Q: What does PBEsol give for the (010) surface of WMo2 in Fmmm (4.4 Å film)?
A: The mean density of states in a window of roughly ±0.2 eV centred on EF is 1.030 states/eV per atom.

Q: What does PBEsol give for face-centered cubic Pt?
A: The mean density of states in a window of roughly ±0.2 eV centred on EF is 1.800 states/eV per atom and the mean Fermi speed is 4.329 10⁵ m/s.

Task: estimate the r²SCAN result for a (010)-oriented surface of Ta2NbCN2 in Amm2, #38 (13.8 Å thick film).
Answer: mean density of states in a window of roughly ±0.2 eV centred on EF 0.350 states/eV per atom

Task: estimate the PBEsol result for a (010)-oriented surface of RuCoCuAl3 in Amm2, #38 (6.2 Å thick film).
Answer: mean density of states in a window of roughly ±0.2 eV centred on EF 0.639 states/eV per atom and spin polarisation in the vicinity of the Fermi level 0.62 %

Q: What does LDA give for a (101)-oriented surface of PtCuAl4 in P4/mmm, #123 (6.7 Å thick film)?
A: The mean density of states in a window of roughly ±0.2 eV centred on EF is 0.335 states/eV per atom.

Task: estimate the LDA result for a (010)-oriented surface of Ag3O4 in P21/c, #14 (9.2 Å thick film).
Answer: mean density of states in a window of roughly ±0.2 eV centred on EF 0.605 states/eV per atom

Q: What does LDA give for a (010)-oriented surface of FeCoNi in Imm2, #44 (3.5 Å thick film) (remark: doubtful)?
A: The mean density of states in a window of roughly ±0.2 eV centred on EF is 1.572 states/eV per atom and the spin polarisation in the vicinity of the Fermi level is -66.64 %.

Q: What does PBE give for CoNiSi2 in Pmc21?
A: The mean density of states in a window of roughly ±0.2 eV centred on EF is 0.346 states/eV per atom.

Q: What does optB88-vdW give for WGeSi in I4mm, #107?
A: The mean density of states in a window of roughly ±0.2 eV centred on EF is 0.163 states/eV per atom and the mean Fermi speed is 4.781 10⁵ m/s.

Q: What does WC give for a (001)-oriented surface of bcc Fe in Im-3m, #229 (5.6 Å thick film)?
A: The mean density of states in a window of roughly ±0.2 eV centred on EF is 1.514 states/eV per atom, the spin polarisation in the vicinity of the Fermi level is -52.10 % and the largest single-site spin moment (m_max) is 2.860 μ_B.

Q: What does PBE give for Ag2GaSn in P-6m2, #187?
A: The mean density of states in a window of roughly ±0.2 eV centred on EF is 0.379 states/eV per atom.

Task: estimate the LDA result for the (110) surface of HfZr2CN2 in I4mm (6.9 Å film).
Answer: mean density of states in a window of roughly ±0.2 eV centred on EF 0.226 states/eV per atom

Q: What does LDA give for a (110)-oriented surface of rock-salt TaC (6.3 Å thick film)?
A: The mean density of states in a window of roughly ±0.2 eV centred on EF is 0.404 states/eV per atom.

Task: estimate the PBE result for a (10-10)-oriented surface of TiS in P63/mmc, #194 (13.8 Å thick film).
Answer: mean density of states in a window of roughly ±0.2 eV centred on EF 0.866 states/eV per atom

Task: estimate the PBE result for a nanosheet of 1T-TiSe2 in P-3m1, #164 (3-layer).
Answer: mean density of states in a window of roughly ±0.2 eV centred on EF 0.286 states/eV per atom

Task: estimate the PBEsol result for MoSiO4 in Cmmm, #65.
Answer: mean density of states in a window of roughly ±0.2 eV centred on EF 0.335 states/eV per atom, Voigt–Reuss–Hill shear modulus 163.2 GPa and E_VRH 413.2 GPa